Compound; Space group; Theory; Result
Sr2CaLaIr; P4/mmm; DFT-r2SCAN; "width of the hyperbolic range of photon energy 0.00 eV; chroma C* 8; lightness L* 79; redness a* 1; yellowness b* 8; least plasma energy over polarisations 2.66 eV"
ScNi; Pm-3m; r2SCAN+rVV10; "width of the hyperbolic range of photon energy 0.00 eV; chroma C* 8; lightness L* 64; redness a* 7; yellowness b* -3; least plasma energy over polarisations 6.63 eV"
BaPd5; P6/mmm; DFT-r2SCAN; "width of the hyperbolic range of photon energy 0.00 eV; chroma C* 4; lightness L* 79; redness a* 4; yellowness b* 0.0; least plasma energy over polarisations 3.78 eV"
LaSnF; P4/nmm; DFT-r2SCAN; "width of the hyperbolic range of photon energy 0.75 eV; chroma C* 2; lightness L* 69; redness a* 2; yellowness b* -1; least plasma energy over polarisations 1.12 eV"
Ho2NiGe6; Amm2; DFT-r2SCAN; "width of the hyperbolic range of photon energy 0.00 eV; chroma C* 2; lightness L* 81; redness a* 0.00; yellowness b* 2; least plasma energy over polarisations 2.38 eV"
Ba15O14; P-3m1; DFT-r2SCAN; "width of the hyperbolic range of photon energy 0.00 eV; chroma C* 5; lightness L* 38; redness a* 0.00; yellowness b* -5; least plasma energy over polarisations 0.60 eV"
Zr13Re2; I4/m; DFT-r2SCAN; "width of the hyperbolic range of photon energy 0.00 eV; chroma C* 2; lightness L* 77; redness a* 2; yellowness b* 0.0; least plasma energy over polarisations 2.28 eV"
Ca3LaIr; P4/mmm; DFT-r2SCAN; "width of the hyperbolic range of photon energy 0.00 eV; chroma C* 7; lightness L* 78; redness a* 2; yellowness b* 7; least plasma energy over polarisations 2.91 eV"
AuCdIn; R-3m; DFT-r2SCAN; "width of the hyperbolic range of photon energy 0.00 eV; chroma C* 10; lightness L* 85; redness a* 7; yellowness b* -7; least plasma energy over polarisations 7.41 eV"
Co2Ga3; P-3m1; DFT-r2SCAN; "width of the hyperbolic range of photon energy 0.00 eV; chroma C* 2; lightness L* 68; redness a* 2; yellowness b* 0.0; least plasma energy over polarisations 4.12 eV"
TaSe3; P21/m; DFT-r2SCAN; "width of the hyperbolic range of photon energy 0.00 eV; chroma C* 5; lightness L* 68; redness a* 3; yellowness b* 4; least plasma energy over polarisations 0.74 eV"
HoAl3; R-3m; DFT-r2SCAN; "width of the hyperbolic range of photon energy 0.00 eV; chroma C* 1; lightness L* 82; redness a* 1; yellowness b* 0.0; least plasma energy over polarisations 3.91 eV"
Ba3LaSi4; Pmm2; DFT-r2SCAN; "width of the hyperbolic range of photon energy 0.00 eV; chroma C* 4; lightness L* 69; redness a* 3; yellowness b* -2; least plasma energy over polarisations 1.20 eV"
DyZrPb; P4/nmm; DFT-r2SCAN; "width of the hyperbolic range of photon energy 0.00 eV; chroma C* 4; lightness L* 76; redness a* -3; yellowness b* 2; least plasma energy over polarisations 1.45 eV"
Ba3Ag8; P-6m2; DFT-r2SCAN; "width of the hyperbolic range of photon energy 0.00 eV; chroma C* 4; lightness L* 81; redness a* -2; yellowness b* 3; least plasma energy over polarisations 2.82 eV"
Ge2Se3; P-3m1; DFT-r2SCAN; "width of the hyperbolic range of photon energy 0.00 eV; chroma C* 1; lightness L* 70; redness a* 1; yellowness b* -1; least plasma energy over polarisations 4.17 eV"
LaIr3B2; P6/mmm; DFT-r2SCAN; "width of the hyperbolic range of photon energy 0.00 eV; chroma C* 10; lightness L* 78; redness a* -1; yellowness b* 10; least plasma energy over polarisations 3.47 eV"
Rh2Ir; P63/mmc; DFT-r2SCAN; "width of the hyperbolic range of photon energy 0.00 eV; chroma C* 2; lightness L* 91; redness a* -1; yellowness b* 2; least plasma energy over polarisations 6.97 eV"
TaAs2; C2/m; r2SCAN+rVV10; "width of the hyperbolic range of photon energy 0.00 eV; chroma C* 1; lightness L* 75; redness a* -1; yellowness b* 0.0; share of sunlight that a flat surface absorbs 53 %"
Y3N2F2; Cmcm; r2SCAN+D4; "width of the hyperbolic range of photon energy 0.42 eV; chroma C* 13; lightness L* 38; redness a* 9; yellowness b* -10; least plasma energy over polarisations 0.99 eV"
Ca7Bi3O2; Cmmm; DFT-r2SCAN; "width of the hyperbolic range of photon energy 0.00 eV; chroma C* 4; lightness L* 64; redness a* -2; yellowness b* -3; least plasma energy over polarisations 0.75 eV"
Y3SnSe2; C2/c; DFT-r2SCAN; "width of the hyperbolic range of photon energy 0.00 eV; chroma C* 2; lightness L* 66; redness a* -1; yellowness b* -1; least plasma energy over polarisations 3.64 eV"
Ni2Al3Si; P-4m2; DFT-r2SCAN; "width of the hyperbolic range of photon energy 0.00 eV; chroma C* 26; lightness L* 67; redness a* 26; yellowness b* 0.0; least plasma energy over polarisations 6.22 eV"
LiBi3Te2; R-3m; r2SCAN+rVV10; "width of the hyperbolic range of photon energy 0.00 eV; chroma C* 4; lightness L* 81; redness a* -1; yellowness b* -4; share of sunlight that a flat surface absorbs 45 %"